DFT results

At the HSE06 hybrid DFT level, Ca₃NbSn₂O₉ [#164] (remark: doubtful: the run may have ended in a false, metastable or unconverged electronic or spin state) shows a N(E) within ~0.4 eV of EF of 0.199 states/eV per atom.
At the DFT (PBEsol) level, BaIrRhO₆ [#149] (uniaxial strain ∥ [0001]: +0.5%) shows a N(E) within ~0.2 eV of EF of 0.666 states/eV per atom, an E_strain of 0.085 meV per atom and an axial stress under uniaxial loading (tensile positive) of 0.376 GPa.
At the DFT (PBEsol) level, Cu₂HgSiSe₂Te₂ [#5] shows an atomic volume of 24.6 Å³ per atom.
According to HISS, Ag₄Pd₄Ge [#139] (at the lattice parameters of Cu₄Ag₄Ge) has a computed energy gap of 0.00 eV.
According to optPBE-vdW, Mo2InGaO6 [Pm] has an atomic volume of 13.7 Å³ per atom.
According to rev-vdW-DF2+U, Ni₂CuAgC₈N₈ [#38] has a computed energy gap of 0.37 eV.
According to PET-OMat-S (machine-learned potential), TaWSi₂ [#38] has an atomic volume of 14.9 Å³ per atom.
At the DFT-LDA level, PtCu2Sn2 [P-6m2] shows a N(E) within ~0.2 eV of EF of 0.307 states/eV per atom.